Q: What does transition-state theory on r2SCAN+rVV10 give for the reaction Hf(NMe2)4 → C8H23HfN4* + H* (by C-H scission, on the surface's metal atoms; Hf(NMe2)4 = tetrakis(dimethylamido)hafnium) at a full inhibitor layer of (dimethylamino)trimethylsilane (bound by SiMe3(NMe2) → SiC3H9* + C2H6N*; 1.1 per nm²) on Ru(0001), with a quarter layer of O in hcp hollows (2×2) (1.76 nm² cell, gas at 10 Pa) (remark: not checked against measurements; the inhibitors move aside, over an unknown barrier; with estimated vibrations)?
A: The log10 of the pre-exponential factor for the reaction from the adsorbed state in s⁻¹ at 250 °C is 9.7 and the common logarithm of the forward reaction rate coefficient (per second, from the adsorbed state) at 250 °C is 1.0.